{"compound": "underdense amorphous InGaZnO₄ of density 5.53 g/cm³", "system": "O atom (bonded to 1 Ga and 3 Zn; 3.94 Å from the defect) at an O vacancy holding one H (charge +1; as H on metal; the missing O was bonded to 1 In, 1 Ga and 1 Zn; nearest metals Ga at 1.7 Å, Zn at 2.0 Å, In at 2.3 Å, Ga at 2.8 Å and Ga at 3.3 Å)", "method": "r²SCAN", "remark": "not checked against measurements; a learned potential made the glass; includes a lasting rearrangement of the glass; without the cell's charged background, about 0.2 eV higher per unit of positive charge; with the core hole its sign may differ", "initial-state O 1s core-level shift (CLS) from the mean O binding energy in the defect-free film [eV]": 0.16, "initial-state O 1s core-level shift (CLS) from the same atom's binding energy in the pristine structure [eV]": 0.08}
{"compound": "gaseous GeH⁻", "system": "triplet, anion of: germylidyne radical", "method": "ωB97X-D3(BJ)", "Hirshfeld charge q(Ge) [e]": -0.80, "Hirshfeld charge q(H) [e]": -0.20, "Hirshfeld spin on Ge": 1.93, "Hirshfeld spin on H": 0.07}
{"compound": "gas-phase reaction Cu(acac) → Cu + acac", "system": "acac: acetylacetonato", "method": "ωB97M-V//PBE0-D3(BJ)", "remark": "not checked against measurements", "bond dissociation energy at 298 K (as an enthalpy) [kJ mol⁻¹]": 333.5, "G(products) − G(reactants) at 298 K and 1 bar [kJ mol⁻¹]": 289, "G(products) − G(reactants) at 500 K and 1 bar [kJ mol⁻¹]": 258, "G(products) − G(reactants) at 700 K and 1 bar [kJ mol⁻¹]": 227}
{"compound": "single platinum atom on free-standing graphene with a V6 hexavacancy (one ring)", "system": "adsorption site, 66-atom periodic sheet", "method": "r²SCAN+rVV10", "electron work function at the surface on the atom's side [eV]": 4.99}
{"compound": "wurtzite aluminum nitride", "space_group": "P6₃mc", "system": "nitrogen-site hydrogen (HN), uncharged, H shifted off its lattice site, akin to an interstitial next to a vacancy, 1E20 defects per cm³", "method": "PBEsol (partly with r²SCAN force constants) + T-matrix and Boltzmann transport", "remark": "the same calculation in r2SCAN missed its lab check", "average phonon-defect scattering rate at 2 THz due to the mass difference only [ns⁻¹]": 0.029, "average phonon-defect scattering rate at 3 THz due to the mass difference only [ns⁻¹]": 0.14, "average phonon-defect scattering rate at 4 THz due to the mass difference only [ns⁻¹]": 0.40, "average phonon-defect scattering rate at 6 THz due to the mass difference only [ns⁻¹]": 1.9, "average phonon-defect scattering rate at 8 THz due to the mass difference only [ns⁻¹]": 8.1, "average phonon-defect scattering rate at 12 THz due to the mass difference only [ns⁻¹]": 5.7}
{"compound": "4H-silicon carbide", "space_group": "P6₃mc", "system": "arsenic–oxygen complex (AsSi–OC), 4H polytype, charge +2, spin 1/2, on the hexagonal site of C and the quasi-cubic site of Si, about Cs symmetry, nucleus: Si with 4 C at 1.87 to 1.89 Å, 2.98 Å from the atom with the most spin", "method": "PBEsol on HSE06 geometries", "integrated spin magnetization in the atom's Voronoi volume [electrons]": 0.024}
{"compound": "the Mo-terminated A15 Mo3Al(001) / 4 atomic planes of hcp Ru(0001) / Mo-terminated A15 Mo3Al(001) junction", "system": "listed from the bottom up, matched at 4:15:4 surface cells, strained by up to 2.3%, each crystal's close-packed rows turned from the last one's by 14° then 14°", "method": "RPBE", "remark": "the same calculation in r2SCAN missed its lab check; an idealized interface; a layer is distorted or partly rebuilt; a lower structure may exist", "work of adhesion of the interface between Ru and the upper Mo₃Al [J m-2]": 4.12}
{"compound": "gas-phase reaction MoO2Br2 + SiH(NH2)3 → MoH(O)(OSi(NH2)3)Br2", "system": "second reactant: a molecular model of a hydride on nitride; surface modeled: silicon nitride", "method": "transition-state theory with Eckart tunneling on PBE0-D3(BJ)//ωB97X-D3(BJ) (ωB97X-V for some structures)", "remark": "not checked against measurements; another of the model's groups binds in the highest saddle, which may lie too low", "log₁₀[k∞(100 °C)/(cm³ molec⁻¹ s⁻¹)]": -18.2, "log₁₀[k∞(200 °C)/(cm³ molec⁻¹ s⁻¹)]": -17.8, "log₁₀[k∞(300 °C)/(cm³ molec⁻¹ s⁻¹)]": -17.6, "log₁₀[k∞(400 °C)/(cm³ molec⁻¹ s⁻¹)]": -17.4}
{"compound": "surface reaction CN(a) → C(a) + N(a) on the Rh(111) facet", "method": "rev-vdW-DF2", "remark": "this method missed its lab check", "transition-state energy relative to the adsorbed reactant [eV]": 1.40}
{"compound": "gas-phase dissociation BH2(vinyl) → BH2 + C2H3", "method": "B2GP-PLYP-D3(BJ)//ωB97X-D3(BJ)", "remark": "not checked against measurements", "ΔE_diss(0 K) [eV]": 4.97}
{"compound": "Ga₂O₃ with an amorphous structure", "system": "Ga atom (neighbours O at 1.77, 1.82, 1.85 and 1.88 Å; nearest metal Ga at 2.75 Å; 4.29 Å from the defect) at an O vacancy holding one H (charge 0; as H on metal; the missing O was bonded to 3 Ga; nearest metals Ga at 1.8 Å, Ga at 1.9 Å, Ga at 2.1 Å, Ga at 3.1 Å and Ga at 3.3 Å)", "method": "r²SCAN", "remark": "a learned potential made the glass; this form is never the stable one in HSE06", "site-projected s spin magnetisation (PAW sphere) [electrons]": 0.003, "on-site p spin magnetisation within the PAW radius [electrons]": 0.000, "net spin of d character in the atom's projector augmented-wave sphere [electrons]": 0.003}
{"compound": "the aqueous cleavage of the Si-N bond of Si(NH2)3-NH2 (a cluster model of silicon nitride) by water (helped by H3PO4)", "system": "3 further explicit waters, etchant at 1 mol/L, associative path", "method": "DLPNO-CCSD(T)/CBS//B3LYP-D4 plus ωB97M-V/SMD solvation", "remark": "this method missed its lab check", "free energy of the pre-reaction complex with respect to the isolated reactants at 25 °C [kJ mol⁻¹]": -16.6, "G_rel of the 1st TS (forming Si–O bond, 25 °C, zero at separated reactants) [kJ mol⁻¹]": 27.7, "G(first intermediate, adduct) − G(separated reactants) at 25 °C [kJ mol⁻¹]": -14.3, "relative Gibbs energy of TS2 (hydrogen transfer, 25 °C, separated reactants as zero) [kJ mol⁻¹]": 4.1, "Gibbs free energy change from the separated reactants to the second intermediate, an adduct, at 25 °C [kJ mol⁻¹]": -5.0, "G_rel of the 3rd intermediate (adduct, T = 25 °C, zero at isolated reactants) [kJ mol⁻¹]": -68.0}
{"compound": "formation of acac_ads and H_ads from Hacac_ads on the Pt(111) slab", "system": "Hacac: acetylacetone (enol), acac: acetylacetonate", "method": "harmonic transition-state theory on RPBE//rev-vdW-DF2", "log10 of the reverse rate constant in s⁻¹ at 300 °C, per site at unit coverages": 12.7, "log10 of the reaction probability per gas-surface collision at 300 °C": -12.5}
{"compound": "In₂O₃ with an amorphous structure", "system": "In atom (bonded to 5 O at 2.02 to 2.49 Å), non-defective cell, melt-quench realization 1", "method": "LAK on r²SCAN geometries", "remark": "such values missed their lab check, which had only other elements; a learned potential made the glass", "¹¹⁵In quadrupolar coupling constant C_Q [MHz]": -231}
{"compound": "Al(111) slab, initially bare, with H surface coverage of 4.8 atoms per square nanometre", "system": "reaction H(g) → H(surface), lateral cell area of 0.83 nm²", "method": "r²SCAN+rVV10", "remark": "this method missed its lab check; a rebuilt layer, which a real surface needn't reach", "average ΔE of reaction over the coverage range from zero to the present coverage [eV]": -2.18}
{"compound": "bare RuAl(110) surface", "system": "F atom (bonded to Al and Ru of the surface) of reacted SF4 (split into FS (on Ru), F (on Al) and 2 × F (on Al and Ru)), adsorbed at a surface density of 1.00 × 10¹⁴ per cm²", "method": "r²SCAN ΔSCF on r²SCAN+rVV10 geometries", "remark": "its lab check passed, but had no case like this; other products may be lower", "BE(F 1s) relative to the Fermi edge with single-line experimental calibration [eV]": 684.16}